Calculated properties

When a Ni$_{Al}$ center in AlN (charge 0, spin 3/2, about C3v symmetry, nucleus: Al with 4 N at 1.89 to 1.90 Å, 3.07 Å from the atom with the most spin, mean of 3 alike) is calculated with r²SCAN on HSE06 geometries (remark: the isotropic part lacks core polarization), the isotropic component of the aluminum-27 hyperfine interaction is 0.26 MHz and the axial part b of the aluminum-27 hyperfine interaction (A∥ = A$_{iso}$ + 2b) is 0.62 MHz.